Computed values

## InMo6Se8 Chevrel phase, r2SCAN-relaxed structure
HSE06 + Boltzmann transport with a constant mean free path results
remark: the same calculation in r2SCAN missed its lab check; a component's sign depends on the scattering that is assumed
ordinary weak-field Hall coefficient at 295 K (negative if electron-like) (field along a): 6.81 ×10⁻¹⁰ m³/C
ordinary weak-field Hall coefficient at 295 K (negative if electron-like) (field along c): -3.17 ×10⁻¹⁰ m³/C
ordinary weak-field Hall coefficient at 295 K (negative if electron-like) (averaged over directions): 3.48 ×10⁻¹⁰ m³/C

## CaAgBi intermetallic (space group P6_3/mmc, No. 194), r2SCAN-relaxed structure
LAK + Boltzmann transport with a constant mean free path results
remark: the same calculation in r2SCAN missed its lab check; without dispersion, so weakly bound layers or chains may lie too far apart; its Fermi surface is small, so slight doping could change this greatly; the mean Hall coefficient's sign depends on the scattering that is assumed; so anisotropic that a polycrystal's value can lie far from the mean
ordinary weak-field Hall coefficient at 295 K (negative if electron-like) (field along a): -361 ×10⁻¹⁰ m³/C
ordinary weak-field Hall coefficient at 295 K (negative if electron-like) (field along c): 45.6 ×10⁻¹⁰ m³/C
ordinary weak-field Hall coefficient at 295 K (negative if electron-like) (averaged over directions): -225 ×10⁻¹⁰ m³/C

## LiCaSn (space group P-6m2), r2SCAN structure
r2SCAN with spin–orbit coupling + Boltzmann transport with a constant relaxation time results
remark: the same calculation in r2SCAN missed its lab check on Hall coefficients for a constant mean free path
ordinary weak-field Hall coefficient at 295 K (negative if electron-like) (field along a): 16.1 ×10⁻¹⁰ m³/C
ordinary weak-field Hall coefficient at 295 K (negative if electron-like) (field along c): 15.6 ×10⁻¹⁰ m³/C
ordinary weak-field Hall coefficient at 295 K (negative if electron-like) (averaged over directions): 15.9 ×10⁻¹⁰ m³/C

## Mo5Ge3C (space group P6_3/mcm, No. 193), r2SCAN-relaxed structure
LAK + Boltzmann transport with a constant relaxation time results
remark: the same calculation in r2SCAN missed its lab check on Hall coefficients for a constant mean free path; so anisotropic that a polycrystal's value can lie far from the mean
ordinary weak-field Hall coefficient at 295 K (negative if electron-like) (field along a): 0.471 ×10⁻¹⁰ m³/C
ordinary weak-field Hall coefficient at 295 K (negative if electron-like) (field along c): -3.80 ×10⁻¹⁰ m³/C
ordinary weak-field Hall coefficient at 295 K (negative if electron-like) (averaged over directions): -0.952 ×10⁻¹⁰ m³/C

## D024 TiNi3, r2SCAN-relaxed structure
PBEsol + Boltzmann transport with a constant mean free path results
remark: the same calculation in r2SCAN missed its lab check; a component's sign depends on the scattering that is assumed
ordinary weak-field Hall coefficient at 295 K (negative if electron-like) (field along a): -5.73 ×10⁻¹⁰ m³/C
ordinary weak-field Hall coefficient at 295 K (negative if electron-like) (field along c): 24.0 ×10⁻¹⁰ m³/C
ordinary weak-field Hall coefficient at 295 K (negative if electron-like) (averaged over directions): 4.18 ×10⁻¹⁰ m³/C

## rock-salt YP (space group Fm-3m), r2SCAN structure
HSE06 + Boltzmann transport with a constant relaxation time results
remark: the same calculation in r2SCAN missed its lab check on Hall coefficients for a constant mean free path; its Fermi surface is small, so slight doping could change this greatly
ordinary weak-field Hall coefficient at 295 K (negative if electron-like): -47.0 ×10⁻¹⁰ m³/C

## EuGe2-type CaSi2 (space group P-3m1)
r2SCAN + Boltzmann transport with electron-phonon scattering results
remark: this method missed its lab check on Hall coefficients for a constant mean free path; the functionals disagree on the Hall coefficient's sign
ordinary weak-field Hall coefficient at 295 K (negative if electron-like) (field along a): 7.15 ×10⁻¹⁰ m³/C
ordinary weak-field Hall coefficient at 295 K (negative if electron-like) (field along c): -5.46 ×10⁻¹⁰ m³/C
ordinary weak-field Hall coefficient at 295 K (negative if electron-like) (averaged over directions): 2.95 ×10⁻¹⁰ m³/C
phonon-limited Hall mobility at 295 K (from the means over directions): 13 cm²/(V s)

## La2MgCu2 intermetallic (space group P4/mbm, No. 127), r2SCAN-relaxed structure
LAK + Boltzmann transport with a constant mean free path results
remark: the same calculation in r2SCAN missed its lab check
ordinary weak-field Hall coefficient at 295 K (negative if electron-like) (field along a): -0.498 ×10⁻¹⁰ m³/C
ordinary weak-field Hall coefficient at 295 K (negative if electron-like) (field along c): -3.39 ×10⁻¹⁰ m³/C
ordinary weak-field Hall coefficient at 295 K (negative if electron-like) (averaged over directions): -1.46 ×10⁻¹⁰ m³/C

## Ba (space group Fm-3m, No. 225)
PBEsol + Boltzmann transport with electron-phonon scattering results
remark: the same calculation in r2SCAN missed its lab check on Hall coefficients for a constant mean free path; the lattice has imaginary phonons at 295 K in one or more functionals
ordinary weak-field Hall coefficient at 295 K (negative if electron-like): 13.6 ×10⁻¹⁰ m³/C
phonon-limited Hall mobility at 295 K: 27 cm²/(V s)

## RhGa3 intermetallic (space group P4_2/mnm, No. 136), r2SCAN-relaxed structure
LAK + Boltzmann transport with a constant mean free path results
remark: the same calculation in r2SCAN missed its lab check; a component's sign depends on the scattering that is assumed
ordinary weak-field Hall coefficient at 295 K (negative if electron-like) (field along a): 6.01 ×10⁻¹⁰ m³/C
ordinary weak-field Hall coefficient at 295 K (negative if electron-like) (field along c): -28.3 ×10⁻¹⁰ m³/C
ordinary weak-field Hall coefficient at 295 K (negative if electron-like) (averaged over directions): -5.41 ×10⁻¹⁰ m³/C

## scandium osmium carbide (Sc3OsC4) (space group Immm, No. 71), structure optimized with r2SCAN, axes chosen so that c > b > a
r2SCAN with spin–orbit coupling + Boltzmann transport with a constant mean free path results
remark: the same calculation in r2SCAN missed its lab check; the mean Hall coefficient's sign depends on the scattering that is assumed; so anisotropic that a polycrystal's value can lie far from the mean
ordinary weak-field Hall coefficient at 295 K (negative if electron-like) (field along a): 0.964 ×10⁻¹⁰ m³/C
ordinary weak-field Hall coefficient at 295 K (negative if electron-like) (field along b): 2.50 ×10⁻¹⁰ m³/C
ordinary weak-field Hall coefficient at 295 K (negative if electron-like) (field along c): 1.45 ×10⁻¹⁰ m³/C
ordinary weak-field Hall coefficient at 295 K (negative if electron-like) (averaged over directions): 1.64 ×10⁻¹⁰ m³/C

## lead niobium sulfide (PbNbS2) (space group P6_3/mmc, No. 194), r2SCAN-relaxed structure
r2SCAN with spin–orbit coupling + Boltzmann transport with a constant relaxation time results
remark: the same calculation in r2SCAN missed its lab check on Hall coefficients for a constant mean free path; so anisotropic that a polycrystal's value can lie far from the mean
ordinary weak-field Hall coefficient at 295 K (negative if electron-like) (field along a): 2.53 ×10⁻¹⁰ m³/C
ordinary weak-field Hall coefficient at 295 K (negative if electron-like) (field along c): 1.20 ×10⁻¹⁰ m³/C
ordinary weak-field Hall coefficient at 295 K (negative if electron-like) (averaged over directions): 2.09 ×10⁻¹⁰ m³/C

## Hf5CuPb3 (space group P63/mcm), r2SCAN structure
PBEsol + Boltzmann transport with a constant mean free path results
remark: the same calculation in r2SCAN missed its lab check; a component's sign depends on the scattering that is assumed; may not be converged; so anisotropic that a polycrystal's value can lie far from the mean
ordinary weak-field Hall coefficient at 295 K (negative if electron-like) (field along a): -1.15 ×10⁻¹⁰ m³/C
ordinary weak-field Hall coefficient at 295 K (negative if electron-like) (field along c): -1.94 ×10⁻¹⁰ m³/C
ordinary weak-field Hall coefficient at 295 K (negative if electron-like) (averaged over directions): -1.41 ×10⁻¹⁰ m³/C

## AuCu3-type MgPd3, r2SCAN-relaxed structure
HSE06 + Boltzmann transport with a constant relaxation time results
remark: the same calculation in r2SCAN missed its lab check on Hall coefficients for a constant mean free path
ordinary weak-field Hall coefficient at 295 K (negative if electron-like): -1.59 ×10⁻¹⁰ m³/C

## LiAu3Sn4 (space group P63mc), r2SCAN structure
r2SCAN with spin–orbit coupling + Boltzmann transport with a constant mean free path results
remark: the same calculation in r2SCAN missed its lab check; so anisotropic that a polycrystal's value can lie far from the mean
ordinary weak-field Hall coefficient at 295 K (negative if electron-like) (field along a): 0.323 ×10⁻¹⁰ m³/C
ordinary weak-field Hall coefficient at 295 K (negative if electron-like) (field along c): 5.50 ×10⁻¹⁰ m³/C
ordinary weak-field Hall coefficient at 295 K (negative if electron-like) (averaged over directions): 2.05 ×10⁻¹⁰ m³/C

## thallium molybdenum selenide (TlMo6Se8) (space group R-3, No. 148), r2SCAN-relaxed structure
r2SCAN with spin–orbit coupling + Boltzmann transport with a constant relaxation time results
remark: the same calculation in r2SCAN missed its lab check on Hall coefficients for a constant mean free path; a component's sign depends on the scattering that is assumed
ordinary weak-field Hall coefficient at 295 K (negative if electron-like) (field along a): 17.7 ×10⁻¹⁰ m³/C
ordinary weak-field Hall coefficient at 295 K (negative if electron-like) (field along c): 12.2 ×10⁻¹⁰ m³/C
ordinary weak-field Hall coefficient at 295 K (negative if electron-like) (averaged over directions): 15.9 ×10⁻¹⁰ m³/C

## SrPdSi (space group P213), r2SCAN structure
LAK + Boltzmann transport with a constant relaxation time results
remark: the same calculation in r2SCAN missed its lab check on Hall coefficients for a constant mean free path
ordinary weak-field Hall coefficient at 295 K (negative if electron-like): 13.2 ×10⁻¹⁰ m³/C

## LiPdIn2 intermetallic (space group Fm-3m, No. 225), r2SCAN-relaxed structure
r2SCAN with spin–orbit coupling + Boltzmann transport with a constant relaxation time results
remark: the same calculation in r2SCAN missed its lab check on Hall coefficients for a constant mean free path
ordinary weak-field Hall coefficient at 295 K (negative if electron-like): 1.71 ×10⁻¹⁰ m³/C

## shandite-type Rh3Pb2Se2, r2SCAN-relaxed structure
PBEsol + Boltzmann transport with a constant mean free path results
remark: the same calculation in r2SCAN missed its lab check; the mean Hall coefficient's sign depends on the scattering that is assumed
ordinary weak-field Hall coefficient at 295 K (negative if electron-like) (field along a): -5.60 ×10⁻¹⁰ m³/C
ordinary weak-field Hall coefficient at 295 K (negative if electron-like) (field along c): -0.737 ×10⁻¹⁰ m³/C
ordinary weak-field Hall coefficient at 295 K (negative if electron-like) (averaged over directions): -3.98 ×10⁻¹⁰ m³/C

## bismuth platinum telluride (BiPtTe) (space group P2_13, No. 198), r2SCAN-relaxed structure
r2SCAN with spin–orbit coupling + Boltzmann transport with a constant mean free path results
remark: the same calculation in r2SCAN missed its lab check; without dispersion, so weakly bound layers or chains may lie too far apart; the mean Hall coefficient's sign depends on the scattering that is assumed
ordinary weak-field Hall coefficient at 295 K (negative if electron-like): 0.442 ×10⁻¹⁰ m³/C

## Pt3Ga (space group P4/mbm), r2SCAN structure
HSE06 + Boltzmann transport with a constant relaxation time results
remark: the same calculation in r2SCAN missed its lab check on Hall coefficients for a constant mean free path; the mean Hall coefficient's sign depends on the scattering that is assumed
ordinary weak-field Hall coefficient at 295 K (negative if electron-like) (field along a): 1.02 ×10⁻¹⁰ m³/C
ordinary weak-field Hall coefficient at 295 K (negative if electron-like) (field along c): 2.31 ×10⁻¹⁰ m³/C
ordinary weak-field Hall coefficient at 295 K (negative if electron-like) (averaged over directions): 1.45 ×10⁻¹⁰ m³/C

## hafnium germanide (Hf3Ge2) (space group P4/mbm, No. 127), r2SCAN-relaxed structure
r2SCAN + Boltzmann transport with a constant relaxation time results
remark: this method missed its lab check on Hall coefficients for a constant mean free path; a component's sign depends on the scattering that is assumed
ordinary weak-field Hall coefficient at 295 K (negative if electron-like) (field along a): -0.062 ×10⁻¹⁰ m³/C
ordinary weak-field Hall coefficient at 295 K (negative if electron-like) (field along c): 3.86 ×10⁻¹⁰ m³/C
ordinary weak-field Hall coefficient at 295 K (negative if electron-like) (averaged over directions): 1.25 ×10⁻¹⁰ m³/C

## ZrCu5 (space group F-43m), r2SCAN structure
PBEsol + Boltzmann transport with a constant relaxation time results
remark: the same calculation in r2SCAN missed its lab check on Hall coefficients for a constant mean free path; the mean Hall coefficient's sign depends on the scattering that is assumed
ordinary weak-field Hall coefficient at 295 K (negative if electron-like): -0.342 ×10⁻¹⁰ m³/C

## lanthanum aluminum germanide (La2Al3Ge4) (space group Cmce, No. 64), r2SCAN-relaxed structure, a < c < b
PBEsol + Boltzmann transport with a constant mean free path results
remark: the same calculation in r2SCAN missed its lab check; the mean Hall coefficient's sign depends on the scattering that is assumed; so anisotropic that a polycrystal's value can lie far from the mean
ordinary weak-field Hall coefficient at 295 K (negative if electron-like) (field along a): -3.11 ×10⁻¹⁰ m³/C
ordinary weak-field Hall coefficient at 295 K (negative if electron-like) (field along b): 3.10 ×10⁻¹⁰ m³/C
ordinary weak-field Hall coefficient at 295 K (negative if electron-like) (field along c): -3.04 ×10⁻¹⁰ m³/C
ordinary weak-field Hall coefficient at 295 K (negative if electron-like) (averaged over directions): -1.02 ×10⁻¹⁰ m³/C

## D019 Al3Y (space group P63/mmc), r2SCAN structure
r2SCAN + Boltzmann transport with a constant relaxation time results
remark: this method missed its lab check on Hall coefficients for a constant mean free path; so anisotropic that a polycrystal's value can lie far from the mean
ordinary weak-field Hall coefficient at 295 K (negative if electron-like) (field along a): 4.20 ×10⁻¹⁰ m³/C
ordinary weak-field Hall coefficient at 295 K (negative if electron-like) (field along c): 2.19 ×10⁻¹⁰ m³/C
ordinary weak-field Hall coefficient at 295 K (negative if electron-like) (averaged over directions): 3.53 ×10⁻¹⁰ m³/C

## AuIn2 intermetallic (space group Fm-3m, No. 225), r2SCAN-relaxed structure
LAK + Boltzmann transport with a constant mean free path results
remark: the same calculation in r2SCAN missed its lab check
ordinary weak-field Hall coefficient at 295 K (negative if electron-like): 1.09 ×10⁻¹⁰ m³/C

## rock-salt TaC (space group Fm-3m), r2SCAN structure
HSE06 + Boltzmann transport with a constant mean free path results
remark: the same calculation in r2SCAN missed its lab check
ordinary weak-field Hall coefficient at 295 K (negative if electron-like): -0.978 ×10⁻¹⁰ m³/C

## scandium platinum germanide (ScPtGe) (space group Pnma, No. 62), r²SCAN geometry, b < a < c setting
HSE06 + Boltzmann transport with a constant mean free path results
remark: the same calculation in r2SCAN missed its lab check; so anisotropic that a polycrystal's value can lie far from the mean
ordinary weak-field Hall coefficient at 295 K (negative if electron-like) (field along a): 3.52 ×10⁻¹⁰ m³/C
ordinary weak-field Hall coefficient at 295 K (negative if electron-like) (field along b): 2.95 ×10⁻¹⁰ m³/C
ordinary weak-field Hall coefficient at 295 K (negative if electron-like) (field along c): 1.64 ×10⁻¹⁰ m³/C
ordinary weak-field Hall coefficient at 295 K (negative if electron-like) (averaged over directions): 2.71 ×10⁻¹⁰ m³/C

## Zr6PtSb2 (space group P-62m), r2SCAN structure
r2SCAN with spin–orbit coupling + Boltzmann transport with a constant relaxation time results
remark: the same calculation in r2SCAN missed its lab check on Hall coefficients for a constant mean free path; so anisotropic that a polycrystal's value can lie far from the mean
ordinary weak-field Hall coefficient at 295 K (negative if electron-like) (field along a): -0.484 ×10⁻¹⁰ m³/C
ordinary weak-field Hall coefficient at 295 K (negative if electron-like) (field along c): 16.2 ×10⁻¹⁰ m³/C
ordinary weak-field Hall coefficient at 295 K (negative if electron-like) (averaged over directions): 5.09 ×10⁻¹⁰ m³/C

## sodium palladium oxide (NaPd3O4) (space group Pm-3n, No. 223), r2SCAN-relaxed structure
HSE06 + Boltzmann transport with a constant relaxation time results
remark: the same calculation in r2SCAN missed its lab check on Hall coefficients for a constant mean free path
ordinary weak-field Hall coefficient at 295 K (negative if electron-like): 2.77 ×10⁻¹⁰ m³/C

## tantalum osmium telluride (TaOsTe4) (space group Pmn2_1, No. 31), structure optimized with r2SCAN, axes chosen so that c > b > a
HSE06 + Boltzmann transport with a constant mean free path results
remark: the same calculation in r2SCAN missed its lab check; without dispersion, so weakly bound layers or chains may lie too far apart; so anisotropic that a polycrystal's value can lie far from the mean
ordinary weak-field Hall coefficient at 295 K (negative if electron-like) (field along a): 108 ×10⁻¹⁰ m³/C
ordinary weak-field Hall coefficient at 295 K (negative if electron-like) (field along b): 26.1 ×10⁻¹⁰ m³/C
ordinary weak-field Hall coefficient at 295 K (negative if electron-like) (field along c): 18.2 ×10⁻¹⁰ m³/C
ordinary weak-field Hall coefficient at 295 K (negative if electron-like) (averaged over directions): 50.8 ×10⁻¹⁰ m³/C

## molybdenum boride (Mo3B2) (space group P4/mbm, No. 127), r2SCAN-relaxed structure
r2SCAN with spin–orbit coupling + Boltzmann transport with a constant mean free path results
remark: the same calculation in r2SCAN missed its lab check
ordinary weak-field Hall coefficient at 295 K (negative if electron-like) (field along a): -1.15 ×10⁻¹⁰ m³/C
ordinary weak-field Hall coefficient at 295 K (negative if electron-like) (field along c): -1.05 ×10⁻¹⁰ m³/C
ordinary weak-field Hall coefficient at 295 K (negative if electron-like) (averaged over directions): -1.11 ×10⁻¹⁰ m³/C